- ScInSi2O7 in C2, No. 5: HSE06 calculated band gap 5.25 eV
- Ca (calcium), (110)-oriented film, thickness ≈ 10 Å, Sr substituted for the outermost Ca: PBEsol WF 2.65 eV
- Hg2MgSeTe2 in I-4m2, No. 119: PBE length of lattice vector a 4.598 Å, lattice constant c 19.25 Å, density ρ 6.199 g/cm³, average nearest-neighbour interatomic distance 2.777 Å, minimum nearest-neighbour distance 2.747 Å
- cerussite (lead carbonate) in Pnma, No. 62, (0 0 1) facet, thickness t = 12.8 Å: PBE specific surface energy 0.25 J/m²
- B1 lead telluride, indium dopant on a lead site, 1 out of 16: r2SCAN (remark: doubtful: it includes the strain energy of another functional's geometry) ΔE_sub 0.57 eV
- ScInAlGaN4 in Pm: PET-MAD-S 1.6+D3(BJ) (machine-learned potential) average volume per atom 12.6 Å^3/atom
- W3Ag in Pm-3m, No. 221: WC average DOS within approximately ±0.2 eV of the Fermi level 0.555 states/eV per atom, mean Fermi speed 6.337 10⁵ m/s
- Pd2Au in Cmcm, No. 63, (0 0 1) facet, thickness t = 4.0 Å: MACE-MPA-0 (machine-learned potential) specific surface energy 1.27 J/m²
- ordered In0.4Ga0.6As in I-4m2, No. 119, (1 0 0) facet, thickness t = 8.2 Å: PBEsol valence band maximum below the vacuum level 4.86 eV
- MgCdHf2Re4Fe4 in P1: PBEsol density ρ 13.59 g/cm³, average nearest-neighbour interatomic distance 2.610 Å, length of lattice vector a 5.003 Å, cell length b 5.006 Å, lattice constant c 8.229 Å, Mg–neighbour distance averaged over the 16 closest atoms 2.966 Å
- SrF2 (strontium fluoride), (111)-oriented film, thickness ≈ 10 Å, H substituted for the outermost F: revPBE electron affinity χ 1.06 eV
- RbKS3 in Cmc2_1, No. 36, (1 0 0) facet, thickness t = 14.7 Å: r2SCAN specific surface energy 0.30 J/m²
- Cu2O in Pn-3m, neutral O interstitial, 24-atom cell, Cu-rich: BLYP (remark: doubtful: it includes the strain energy of another functional's geometry) E_f 2.22 eV
- Si7C in P-43m, No. 215, nitrogen dopant on a silicon site (next to 1 C), 1 out of 28: MACE-MPA-0 (machine-learned potential) ΔE_sub -0.74 eV
- LaYAl4 in F-43m, No. 216: SCAN average DOS within approximately ±0.4 eV of the Fermi level 0.520 states/eV per atom
- 1T-hafnium diselenide: PBE+D3(BJ) (remark: doubtful: the gap is so narrow that the bands may be inverted) direction-averaged hole mass mh (harmonic mean) 0.271 m_e